formula & symmetry & case & method & result & experimental value \\
\hline
NpPd3 & P63/mmc, No. 194 & - & optPBE-vdW & N(E) within ~0.4 eV of EF 1.549 states/eV per atom; spin polarization P close to the Fermi level 90.86 %; largest atomic spin magnetic moment 3.291 μ_B & NpPd3 (phase not stated): ordered moment = 2 μB (for Np) \\
Ag12GaZn3 & P4/mmm, No. 123 & neutral antisite silver on the zinc sublattice (Ag_Zn) (site 1 of 2), 32-atom supercell & PBEsol & N(E) within ~0.4 eV of EF 0.267 states/eV per atom & - \\
CV2 & P-3m1, No. 164 & iron substitutional on vanadium (Fe_V), 1 out of 18 & HSE06 & N(E) within ~0.4 eV of EF 0.374 states/eV per atom & - \\
Ga3S4 & I41/amd & Zn substituting for Ga (4-fold site), 1 in 12 & PBEsol & N(E) within ~0.4 eV of EF 0.221 states/eV per atom & - \\
Pd5Zr3 & P4/mmm, No. 123 & neutral vacant zirconium site (Va_Zr) (14-fold site), 32-atom supercell & MS1 & N(E) within ~0.4 eV of EF 0.580 states/eV per atom & - \\
Co3Ru5 & P3m1, No. 156 & molybdenum substitutional on ruthenium (Mo_Ru) (site 4 of 5), 20% Mo doping & r2SCAN & N(E) within ~0.4 eV of EF 0.980 states/eV per atom; spin polarization P close to the Fermi level -14.53 %; net μ_spin per cell 4.587 μ_B; largest atomic spin magnetic moment 1.921 μ_B & - \\
TiMoCoAl & F-43m & - & OFR2 & N(E) within ~0.4 eV of EF 0.870 states/eV per atom; spin polarization P close to the Fermi level -6.31 %; largest atomic spin magnetic moment 1.559 μ_B & - \\
CN3Nb3Zr & P3m1, No. 156 & neutral antisite carbon on the nitrogen sublattice (C_N) (site 1 of 3), 32-atom supercell & HSE06 & N(E) within ~0.4 eV of EF 0.319 states/eV per atom & - \\